Calculated properties

With PBE0-D3(BJ)//ωB97X-D3(BJ), we obtain for the gas-phase dissociative electron attachment e⁻ + WHF → WF + H⁻ (remark: not checked against measurements) a thermochemical threshold energy at 0 K of 2.41 eV.

Calculations on the gas-phase ion-pair formation e⁻ + RuMe2 → RuMe⁺ + CH3⁻ + e⁻ with ωB97M-V//ωB97X-D3(BJ) (remark: not checked against measurements; a ground state's spin is unsure) yield a thermochemical threshold energy at 0 K of 9.76 eV.

With PBE0-D3(BJ)//ωB97X-D3(BJ), we obtain for the gas-phase dissociative ionization e⁻ + CoCl2(py) → CoCl2⁺ + pyridine + 2 e⁻ (py: pyridine) (remark: not checked against measurements) a thermochemical threshold energy at 0 K of 11.73 eV.

With ωB97M-V//ωB97X-D3(BJ), we obtain for the gas-phase dissociative electron attachment e⁻ + mmp → CH3OCH2C(CH3)2 + O⁻ (parent molecule: 1-methoxy-2-methyl-2-propoxyl radical) (remark: not checked against measurements) a thermochemical threshold energy at 0 K of 2.55 eV.